Computed values

full-Heusler Co₂ZrGa
functional: DFT (r2SCAN)
imaginary part of the dielectric constant due to interband transitions at 3 eV: 19
imaginary part of the dielectric constant due to interband transitions at 5 eV: 10

UHTeI (space group R3m)
functional: r²SCAN+rVV10
magnitude of the U spin magnetic moment with spin-orbit coupling: 1.67 Bohr magnetons
magnitude of the Te spin magnetic moment with spin-orbit coupling: 0.14 Bohr magnetons

AgSnAsSe3 (space group P21/m)
functional: r²SCAN+rVV10
me*: 0.32 m0

magnesium titanium fluoride MgTiF₆ (space group Fm-3m, no. 225)
functional: r²SCAN + SOC
valence-band split-off energy: 0.033 eV
valence-band spin splitting Δv: 0.00 meV
valence-band spin-splitting coefficient α: 0.00 eV Å
split-off gap in the conduction band: 0.037 eV
spin-orbit-induced spin splitting in the conduction band: 0.00 meV

TiRhPtCu (space group Pmmm)
functional: DFT (r2SCAN)
imaginary part of the dielectric constant due to interband transitions at 3 eV: 23
imaginary part of the dielectric constant due to interband transitions at 5 eV: 6.7

AgCoTeO₆ (space group Cc, no. 9)
functional: r²SCAN+U
modulus of rigidity (G): 52.2 GPa
tensile modulus: 136 GPa
ν: 0.30
D_calc: 6.21 g/cm3
B: 103 GPa
A^U: 1.3

L21 Ni₂FeAl
functional: DFT (r2SCAN)
magnetic moment: 0.9 μ_B/atom

TbTeI (space group Pmmn)
functional: r²SCAN+rVV10 shifted to the HSE06 gap
RI (long-wavelength limit): 2.50
electronic contribution to the dielectric constant: 6.23
index of refraction n for 589 nm light: 2.78
Δn (long-wavelength limit): 0.239
refractive-index anisotropy at 589 nm: 0.436
direct absorption onset at α = 1 μm⁻¹: 2.75 eV

barium strontium gold antimonide BaSrAu₂Sb₂ (space group P-3m1, no. 164)
functional: r²SCAN+rVV10
avg. Bader vol. (Ba): 27.5 Å3
avg. Bader vol. (Sr): 19.4 Å3
avg. Bader vol. (Au): 30.0 Å3
avg. Bader vol. (Sb): 33.8 Å3

Sc-Cr-Ga compound Sc₂CrGa₃ (space group P6₃/mmc, no. 194)
functional: DFT (r2SCAN)
avg. Bader vol. (Sc): 12.6 Å3
avg. Bader vol. (Cr): 15.8 Å3
avg. Bader vol. (Ga): 20.7 Å3

rhodium indium germanide RhInGe (space group P-62m, no. 189)
functional: DFT (r2SCAN)
unscreened intraband plasma energy: 4.04 eV
smallest principal value of unscreened ħω_p: 3.88 eV
lowest plasmon energy: 16.01 eV
−Re(ε)/Im(ε) at a wavelength of 633 nm: 0.41
αs (opaque sample): 38 %
luminous transmittance of a 10 nm thick film: 29 %

lithium copper selenide Li₅CuSe₃ (space group C2/c, no. 15)
functional: DFT (r2SCAN)
E_form: -1.2 eV per atom

Cu-In-Sn compound Cu₂InSn₂ (space group C2/c, no. 15)
functional: DFT (r2SCAN)
Fermi-level density of states: 0.30 per eV per atom

Ti-Fe-Ga compound Ti₈FeGa₂ (space group Immm, no. 71)
functional: DFT (r2SCAN)
mean atomic volume: 16 Å^3/atom

LaMgIr4 (space group F-43m)
functional: DFT (r2SCAN)
reflectivity (450 nm): 72 %
reflectivity (550 nm): 63 %
reflectivity (633 nm): 68 %
reflectivity (650 nm): 67 %

Ta-Mn-Os compound Ta₂Mn₃Os (space group R-3m, no. 166)
functional: DFT (r2SCAN)
mean atomic volume: 14 Å^3/atom

Y-Ni-Al compound Y₄Ni₃Al (space group Pmm2, no. 25)
functional: DFT (r2SCAN)
Fermi-level density of states: 0.65 per eV per atom

beta-cryolite (Na₃AlF₆) (space group Immm, no. 71)
functional: DFT (r2SCAN)
EFG tensor eigenvalue Vzz for Al: 0.148 ×10²¹ V/m²
EFG asymmetry parameter η at the Al site: 0.81
magnitude of the Al quadrupole coupling constant: 0.526 MHz
position of the highest-frequency peak in the aluminum NQR spectrum: 0.144 MHz

potassium sodium cerium bromide KNaCe₂Br₈ (space group P2/m, no. 10)
functional: r²SCAN+U
mean atomic volume: 37 Å^3/atom

hafnium titanium oxide Hf₂TiO₆ (space group P4₂/mnm, no. 136)
functional: r²SCAN shifted to the HSE06 gap
direct absorption onset at α = 1 μm⁻¹: 4.73 eV
calculated optical absorption onset relative to Eg: 0.42 eV
direct absorption onset at α = 10 μm⁻¹: 4.90 eV
α_dir(589 nm): 0.00 per μm
maximum theoretical PV efficiency for a 0.5-micrometer-thick absorber (direct absorption only): 0.0 %

BaPb2O2S (space group P21/m)
functional: r²SCAN + SOC
r2SCAN gap with SOC: 2.48 eV

Pd-Ag-Au compound PdAgAu₁₄ (space group Amm2, no. 38)
functional: DFT (r2SCAN)
Fermi-level density of states: 0.37 per eV per atom

barium hafnium zirconium nitride Ba₂HfZrN₄ (space group P4mm, no. 99)
functional: DFT (r2SCAN)
compression modulus: 110 GPa

C₁₂H₁₂N₄O₃ (space group P-1, no. 2)
functional: r²SCAN+rVV10
m*_DOS (electrons): 3.1 m0
effective density of states in the conduction band at 300 K: 1.3e+20 per cm³
energy separation to the next conduction band: 0.32 eV
hole mass: 4.0 m0
density-of-states mass md* for holes: 6.0 m0
Nv at 300 K: 3.6e+20 per cm³